transition-state theory on RPBE//r2SCAN+rVV10 predicts that the reaction O-H* + InMe3 → O-InMe2* + CH4 (first ligand exchange) on hydroxylated α-Al2O3(0001), with 5.1 terminal OH and 5.1 bridging OH per nm² (1.37 nm² cell) (remark: r2SCAN+rVV10 missed its lab check on barriers) has a base-10 logarithm of the forward reaction rate (s⁻¹ per vacant site) for the gaseous reactant at 1 Torr and 100 °C of -11.9, a base-10 logarithm of the forward reaction rate (s⁻¹ per vacant site) for the gaseous reactant at 1 Torr and 200 °C of -9.5, a base-10 logarithm of the forward reaction rate (s⁻¹ per vacant site) for the gaseous reactant at 1 Torr and 300 °C of -7.9 and a base-10 logarithm of the forward reaction rate (s⁻¹ per vacant site) for the gaseous reactant at 1 Torr and 400 °C of -6.8.
r2SCAN ΔSCF on r2SCAN+rVV10 geometries predicts that a Si atom (in H2ISi; bonded to 2 H and I, and to As of the surface) of reacted SiH2I2 (split into H2ISi (on As) and I (on In)) on clean In0.5Ga0.5As(110) surface (adsorption density 0.69 nm⁻²) (remark: not checked against measurements; the alloy is an ordered stand-in; other products may be lower) has a Si 2p3/2 core-level shift relative to Si bonded to 2 H and 2 I in gas-phase SiH2I2 of -2.03 eV, an initial-state ΔBE of Si 2p3/2 (reference: Si bonded to 2 H and 2 I in SiH2I2 vapor) of -0.08 eV and a core-hole screening contribution to the Si 2p3/2 BE shift (referenced to Si with 2 H and 2 I bonded neighbors in SiH2I2 vapor) of -1.95 eV.
HSE06 (partly with r2SCAN force constants) + T-matrix and Boltzmann transport predicts that interstitial Mg (Mg(i)) in BN (No. 216) (neutral charge state, defect density 1×10²⁰ cm⁻³) (remark: the same calculation in r2SCAN missed its lab check; from a small supercell, whose images affect the defect strongly) has a κL (300 K, massless defect, IFC perturbation only) of 291 W/m·K.
r²SCAN gives an O atom (bonded to 3 In and 1 Ga; 3.29 Å from the defect) at an O vacancy holding one H (charge +1; as H on metal; the missing O was bonded to 2 In, 1 Ga and 1 Zn; nearest metals Ga at 1.9 Å, In at 2.3 Å, Zn at 2.5 Å, In at 2.7 Å and In at 3.9 Å) in amorphous indium gallium zinc oxide with an atomic ratio of In:Ga:Zn = 4:1:1 (remark: such values missed their lab check; a learned potential made the glass) a ¹⁷O C_Q of 2.84 MHz and a quadrupolar asymmetry of 0.07.
LDA predicts that a coherent, periodic (110) multilayer of perovskite-phase SrTiO3 and SrHfO3 (2 then 2 cation planes, unstressed, s.g. Pc, a ≤ b in pseudocubic axes) (remark: not checked against measurements; the cell is polar, so this may be a frozen ferroelectric's response; omits the quantum motion that keeps real SrTiO3 non-polar) has a point-charge polarization with formal ionic charges of 10.8 μC/cm².
r2SCAN+rVV10 predicts that the reaction O-SiMe2Cl* + H2O → O-SiMe2(OH)* + HCl (co-reactant's ligand exchange; following O-H* + SiMe2Cl2 → O-SiMe2Cl* + HCl; the grafted Si is bonded to one O of the surface) on amorphous SiO2 with 4.1 OH per nm² (1.45 nm² cell) (remark: one patch of a glass that a learned potential made) has a post-reaction HOMO level of the slab relative to E_vac (any gaseous by-product removed) of -7.43 eV, a slab ε_LUMO referenced to the vacuum level (after the step, any evolved gas removed) of -1.65 eV and an outward dipole moment change Δμ per cell after the reaction step, relative to the surface before it, excluding any gas-phase product of 0.02 e Å.
r2SCAN molecular dynamics gives the recoil ejection of SiBr from the surface of (100) face of silicon, 2×1 reconstructed and covered with one hydrogen per dimer atom, after 3.4 hydrogen atoms per square nanometer are swapped for bromine (recoil: 19.03 eV to whole SiBr, direction: outward normal, Si-Si bonds to surface: 3, depth of group's Si below highest atom: 2.07 Å, cell: 1.18 nm², temperature: 0 K, one trajectory) a highest force resisting detachment of SiBr from the surface of 4.58 eV/Å, an increase in SiBr height at maximum force F_max of 1.21 Å, a SiBr desorption angle, measured from the normal as it comes clear of 9 degrees, a lateral kinetic energy of SiBr as it clears the surface of 0.21 eV, a rovibrational kinetic energy of SiBr as it clears the surface of 0.01 eV and a substrate kinetic energy as SiBr escapes from the surface of 0.65 eV.
r²SCAN predicts that an O atom (bonded to 3 Ga; to 3 Ga and 1 Zn without the defect; 3.18 Å from the defect) at interstitial H (charge -1; as a hydroxyl; nearest metals Ga at 2.4 Å, Ga at 2.5 Å, Ga at 2.6 Å, Ga at 3.1 Å and Ga at 3.2 Å) in amorphous Ga-Zn oxide (Ga:Zn = 5:1) (remark: not checked against measurements; a learned potential made the glass; metals trap two of the electrons; includes a lasting rearrangement of the glass; without the cell's charged background, about 0.2 eV higher per unit of positive charge; with the core hole its sign may differ) has an initial-state O 1s core-level shift (CLS) from the mean O binding energy in the defect-free film of 0.10 eV and a ΔEB(O 1s, initial state) with respect to the same site in the defect-free cell of 0.22 eV.
r2SCAN+rVV10 on rescaled r2SCAN geometries gives interstitial H (H(i)) in Nb4N3 (No. 139) (lowest-energy site, H coordinated by 6 Nb, relative to gas-phase H2) (remark: not checked against measurements) an E_sol (no ZPE) of -0.52 eV and an energy of dissolution (r2SCAN ZPVE included) of -0.50 eV.
HISS gives Rh incorporated on the Ga sublattice (RhGa) in GaP (overall spin moment 0 μB when the defect charge is +2, 1 μB when it is +1) (remark: such values missed their lab check) a free-to-bound emission linewidth at 0 K (electron capture in charge state +2) of 0.17 eV.
r2SCAN+rVV10 predicts that Rh(100) slab, initially bare, with F surface coverage of 10.5 atoms per square nanometre (periodic surface cell, 1.15 nm² in area) (remark: from a provisional projection; its electronic state is in doubt) has an average ICOHP of the F-Rh bonds for added F coordinated to 2 Rh of -2.25 eV and an ICOBI-derived mean bond order of F–Rh bonds formed by added F having 2 Rh in the first coordination shell of 0.26.
HSE06 ΔSCF on r2SCAN+rVV10 geometries gives an N atom (bonded to N) of intact adsorbed N2 on bare monoclinic HfO2(001) (coverage 0.95 per nm²) (remark: its lab check passed, but had no case like this; the surface is metastable, as it has a lower form; less sure, as electrons probably drifted into a level that the hole pulls down) a N 1s binding energy (referenced to the vacuum level of the adsorbate-free surface, calibrated to one measured line) of 408.42 eV.
LAK on r2SCAN geometries predicts that a Zn atom (bonded to 4 O; 3.64 Å from the defect) at an O vacancy (charge 0; the missing O was bonded to 1 Ga and 3 Zn; nearest metals Ga at 1.6 Å, Zn at 1.7 Å, Zn at 1.9 Å, Zn at 2.4 Å and Zn at 3.4 Å) in amorphous indium gallium zinc oxide with an atomic ratio of In:Ga:Zn = 2:1:3 (remark: such values missed their lab check; a learned potential made the glass) has a nuclear quadrupole coupling constant C_Q of ⁶⁷Zn of 19.2 MHz.
r²SCAN gives an O atom (bonded to 1 Ga and 2 Zn; to 1 Ga and 3 Zn without the defect; 2.63 Å from the defect) at an O vacancy with one H 3.4 Å away (charge -1; as H on metal; the missing O was bonded to 2 Ga and 2 Zn; the metals nearest to the vacant site are Zn at 1.3 Å, Zn at 1.6 Å, Ga at 2.3 Å, In at 2.8 Å and Ga at 3.2 Å) in amorphous InGaZnO4 (cooled at 3 K/ps) (remark: such values missed their lab check; a learned potential made the glass; it may ionize in a larger cell; metals trap two of the electrons, and in HSE06 such forms are almost never as stable as charge +1) a ¹⁷O C_Q of -3.17 MHz and a quadrupolar asymmetry of 0.74.
DD-PBE0 on HSE06 geometries gives a defect pair of Li incorporated on the Ga sublattice and a vacant O site (LiGa–VO) in beta-Ga2O3 (charge +2, spin 1, on the Ga site with 4 O at a mean 1.84 Å and the O site with 3 Ga at a mean 1.91 Å, about Cs symmetry) a summed spin population Σρ(Ga) of -0.04 electrons, a summed spin population Σρ(Li) of -0.01 electrons and a summed spin population Σρ(O) of 2.05 electrons.
LAK on r2SCAN geometries predicts that an In atom (bonded to 7 O; 3.17 Å from the defect) at interstitial H (charge -1; as H on metal; nearest metals Ga at 1.6 Å, In at 2.1 Å, In at 2.6 Å, In at 3.2 Å and In at 3.5 Å) in a-In-Ga-O (cation ratio In:Ga = 2:1) (remark: such values missed their lab check, which had only other elements; a learned potential made the glass; usually not the lowest form at this charge) has a QCC C_Q for In-115 of -372 MHz.
rev-vdW-DF2 predicts that CH3CHI on Ru(0001) precovered with C7H11 (2,4-dimethylpentadienyl) at 1.3 per nm² (1.59 nm² cell, dmpd: 2,4-dimethylpentadienyl) has a net atoms-in-molecules (AIM) charge of the adsorbate of -0.17 e, a work function change upon adsorption, ΔΦ of -0.15 eV and a highest harmonic vibrational frequency of the adsorbate of 2957 cm⁻¹.
PBEsol predicts that the band of the symmetric Ru-C stretch of CH2 bonded to C and Ru (one mode per cell) at the reacting site after the step Ru(dmbd)(CO)3 → Ru(dmbd)(CO)2* + CO* (dmbd = 2,3-dimethylbutadiene) on bare Mo(110) (1.1 nm² cell) (remark: not checked against measurements; the product may have lower forms) has an infrared intensity per cell for polarization perpendicular to the surface of 1.2 km/mol.
PBEsol ΔSCF on r2SCAN+rVV10 geometries gives an N atom (in H7N3Ta; bonded to 2 H and Ta; one of 2 alike) of the adsorbed product of the step N-H* + N-Ta(NH2)4* → (N)2Ta(NH2)3* + NH3 (earlier: TaCl5 binds at N-H and loses Cl as HCl, then NH3 replaces the grafted group's Cl with NH2, releasing HCl (four times)) on (10-10) surface of AlN with one NH2 group bound to each outermost aluminum atom and one hydrogen atom to each outermost nitrogen atom (adsorption density 1.08 nm⁻²) (remark: not checked against measurements; one NH2 had gained or lost an atom beforehand, which the equation doesn't show; the product may have lower forms) a N 1s core-level shift with respect to N bound to 3 H atoms in gaseous NH3 of -3.18 eV.
harmonic transition-state theory on r2SCAN+rVV10//rev-vdW-DF2 gives the reaction Ir(hfac)(CO)2* + H* → Ir(CO)2* + Hhfac* on Ir(211) (Hhfac: hexafluoroacetylacetone (enol), hfac: hexafluoroacetylacetonate) (remark: the same calculation in rev-vdW-DF2 missed its lab check on barriers; the path may rise further; only an estimate, as no saddle converged) a log10 of the forward rate constant in s⁻¹ at 200 °C, per site at unit coverages of -1.4, a log10 of the forward rate constant in s⁻¹ at 300 °C, per site at unit coverages of 1.2, a log10 of the forward rate constant in s⁻¹ at 400 °C, per site at unit coverages of 3.1 and a log10 kb (s⁻¹ per site, unit coverages) at 300 °C of -0.6.
r2SCAN+rVV10 predicts that an unsupported 8-cation-layer ZrO2 (201) slab cleaved from the antipolar Pbca phase (orientation given for a 10.1 × 5.3 × 5.1 Å bulk cell, each surface carrying 6 adsorbed H2O per 75 Å²) (remark: not checked against measurements) has an average metal–oxygen bond distance for surface O bonded to 3 cations of 2.11 Å, an average Bader charge of 3-fold coordinated surface O of -1.31 e, an average bond length of surface OH bonded to 1 metal atom of 2.05 Å, a mean Bader charge qB of surface OH ligands bound to 1 metal centre of -0.68 e, a mean surface M–(μ_2-OH) distance of 2.19 Å and a ⟨q_Bader⟩ of μ_2-OH at the surface of -0.70 e.
r²SCAN gives a defect pair of Al incorporated on the Ga sublattice and Be incorporated on the Ga sublattice (AlGa–BeGa) in GaN (charge 0, Cs symmetry, atom: the defect's Be, with 3 N as neighbours) a largest principal self-force constant with all other atoms frozen of 13.6 eV/Å², an intermediate principal value of the onsite force-constant tensor Φii (all other atoms clamped) of 13.3 eV/Å² and a lowest eigenvalue of the single-atom Hessian (all other atoms frozen) of 4.48 eV/Å².
HSE06+D3(BJ) predicts that a near-interface V_S–N defect in an a-HfO2/ML WS2 stack (1L-WS2 side of interface 1, defect-interface separation 1.5 Å) (remark: one site in one model) has a M_tot (spin) for charge state +1 of 0.00 Bohr magnetons, a minimum bond length at the N atom (N–W bond), charge state +1 of 1.979 Å and a Q(N) from IAO analysis, charge state +1 of -0.62 e.
optB86b-vdW on r2SCAN geometries predicts that Ge diffusion by exchange with a vacancy in AlSc (No. 221) (starting from an Ge_Sc–V_Sc pair, whose minimum-energy arrangement puts Ge on the Al sublattice) (remark: not checked against measurements; an upper bound; activation energies built on it missed their lab check) has a migration barrier in all three dimensions of 1.29 eV and a maximum saddle-point energy of the dopant-moving jumps, with the lowest dopant–vacancy pair as zero of 0.99 eV.
r2SCAN+rVV10//rev-vdW-DF2 gives the CCCC(CF)O* → CCCC(C)O* + F* step on the (101) face of Al/Cu-terminated θ-CuAl2 (remark: not checked against measurements; the surface itself rearranges) a ΔrE for separately adsorbed species of -2.12 eV.
HISS gives an N vacancy near the interface of a SiO2 layer on the polar faces of GaN (1.3 Å deep in GaN from interface 1, the Ga-polar (0001) face of GaN in contact with SiO2, 4-fold Ga coordinated) (remark: one site in one model; the defect moves or rebonds away from this site; includes a wider rearrangement of the stack; a lower state of another sort isn't counted; not converged with the cell's size; the same calculation in HSE06 missed its lab check) a U_eff (q = +2) of -0.29 eV.
HSE06 gives an O vacancy near the interface of amorphous La2O3 on amorphous SiO2 (4.0 Å into the amorphous La2O3 from interface 2, at a site bonded to 4 La) (remark: one site in one model) a M_tot (spin) for charge state -2 of 2 Bohr magnetons, a minimum La–La distance across the vacancy (q = -2) of 3.75 Å and a maximum on-site spin moment from Hirshfeld partitioning, on La, charge state -2 of 0.36 Bohr magnetons.
PBEsol ΔSCF on r2SCAN+rVV10 geometries predicts that a C atom (bonded to 3 F and C; C-F 1.35 to 1.36 Å, C-C 1.49 Å) of intact adsorbed hexafluoroacetylacetone (enol) on TiN(111), with a full layer of NH in the places of the next N (coverage 1.08 per nm²) (remark: its lab check passed, but had no case like this; an idealized termination; a bond of the surface opens) has a BE(C 1s) relative to the Fermi edge with single-line experimental calibration of 291.76 eV.
PBE0-D3(BJ)/SMD//B3LYP-D4 predicts that Si-H cleavage, SiH(GeH3)2-H cluster for SiGe, water assisted by NH3, aqueous (explicit solvation by 3 further H2O, 1 mol dm⁻³ etchant, by an associative mechanism) (remark: this method missed its lab check; no saddle was found, so a constrained structure stands in for it) has a Gibbs energy of the Si–H cleavage transition state (TS2) at 25 °C measured from the reactants at infinite separation of 97.1 kJ mol⁻¹.
LAK on r2SCAN geometries gives SiGe (F-43m) with S on 6.25% of the Si sites (1.5×10²¹ cm⁻³) (ordered alloy, periodic array of neutral dopants, at the undoped r2SCAN lattice, site symmetry -43m, no spin-orbit coupling) (remark: not checked against measurements; another form is close in energy, and other methods may prefer it; its carriers are neither clearly free nor bound) an Ec(L) − E_CBM in the undoped host of 0.450 eV.
r²SCAN predicts that a defect pair of C incorporated on the P sublattice and O incorporated on the P sublattice (CP–OP) in InP (charge 0, atom: O with 3 In at 2.21 Å, part of the defect) has a ground-state Bader charge of O of -1.13 e.
r²SCAN predicts that an O atom (bonded to 1 In, 1 Ga and 2 Zn; to 1 Ga and 2 Zn without the defect; 3.22 Å from the defect) at an O vacancy holding two H (charge +2; as one H on metal and a hydroxyl; the missing O was bonded to 2 In and 1 Ga; nearest metals Ga at 1.8 Å, In at 2.1 Å, In at 2.5 Å, Ga at 2.9 Å and Zn at 3.1 Å) in amorphous indium gallium zinc oxide with an atomic ratio of In:Ga:Zn = 2:3:1 (remark: such values missed their lab check; a learned potential made the glass) has a ¹⁷O C_Q of 2.20 MHz and a quadrupolar asymmetry of 0.76.